Calculated properties

With r²SCAN+rVV10, we obtain for ZnHg2MgSe4 (#82) a formation energy from the elements of -0.67 eV atom⁻¹.
Calculations on Zr4Sc5N10 (#12) with r2SCAN meta-GGA yield a formation energy from the elements of -2.00 eV atom⁻¹.
Calculations on WPb2O5 (#12) with r²SCAN+U yield a formation energy from the elements of -1.84 eV atom⁻¹.
Calculations on NiZnGa (P4/nmm) with r²SCAN+rVV10 yield a formation energy from the elements of -0.20 eV atom⁻¹.
Calculations on Lu31SbO64 (#8) with r2SCAN meta-GGA yield a formation energy from the elements of -3.12 eV atom⁻¹.
Calculations on Ti16Hf16C32N (#8) (spin-paired calculation) with r2SCAN meta-GGA yield a formation energy from the elements of -0.94 eV atom⁻¹.
When ZrSiO4 (zircon, I41/amd) is measured, the formation enthalpy is -2033.4 kJ/mol, or -3.5125 eV/atom (298 K). With r2SCAN meta-GGA, we obtain for reidite (ZrSiO4) a formation energy from the elements of -3.35 eV atom⁻¹.
Calculations on Rb3SrNb4(PO4)8 (Cm) with HSE06 hybrid DFT yield a formation energy from the elements of -2.56 eV atom⁻¹.
Calculations on Al12Fe7 (#2) with r2SCAN meta-GGA yield a formation energy from the elements of -0.23 eV atom⁻¹.
With r2SCAN meta-GGA, we obtain for MoBa3N3 (#148) a formation energy from the elements of -0.87 eV atom⁻¹.
Calculations on Rh16Sr8B16O (#5) (spin-paired calculation) with r2SCAN meta-GGA yield a formation energy from the elements of -0.68 eV atom⁻¹.
Calculations on In4Au3Cs (#62) (spin-paired calculation) with r2SCAN meta-GGA yield a formation energy from the elements of -0.25 eV atom⁻¹.
Calculations on GaAgCa2 (#38) with r2SCAN meta-GGA yield a formation energy from the elements of -0.38 eV atom⁻¹.
With HSE06 hybrid DFT, we obtain for Sn7Be8GeAs16 (#82) a formation energy from the elements of -0.24 eV atom⁻¹.
With HSE06 hybrid DFT, we obtain for ThPtSn (F-43m) a formation energy from the elements of -1.28 eV atom⁻¹.
Calculations on TbTlTe4 (#125) with r2SCAN meta-GGA yield a formation energy from the elements of -0.83 eV atom⁻¹.